Computed values

Calculations on Co on B's site in free-standing monolayer h-BN with HSE06 (remark: such sites, shapes and spins missed their lab check) yield a minimum Co–N distance for defect charge -1 of 1.86 angstrom and a Co Bader charge, charge state -1 of 1.14 e.